{"compound": "BaSrTiO4", "space_group": "I4mm", "system": "(100) surface, 5.9 Å film", "method": "GGA-PBE", "remark": "doubtful: it includes the strain energy of another functional's geometry", "surface energy [J/m²]": 0.94}
{"compound": "In2TeSe", "space_group": "Cm, No. 8", "system": "nanosheet, thickness of 2 layers", "method": "r2SCAN+D3(BJ)", "mean distance to the nearest neighbour [Å]": 2.700, "height between the outermost atoms [Å]": 14.48, "mean spacing of the layers [Å]": 8.768}
{"compound": "lithium boronitride (Li3BN2)", "space_group": "I4_1/amd, No. 141", "system": "substitutional Si on the N site, 1/8 substitution", "method": "GGA-PBEsol", "lattice constant a [Å]": 6.637, "lattice constant c [Å]": 11.33, "mean distance from the doped site to its nearest neighbour [Å]": 1.873, "change in volume per atom [%]": 13.40}
{"compound": "WMo3", "space_group": "Immm", "system": "(010) surface, 4.4 Å film", "method": "r2SCAN meta-GGA", "remark": "doubtful: it includes the strain energy of another functional's geometry", "surface energy [J/m²]": 2.99}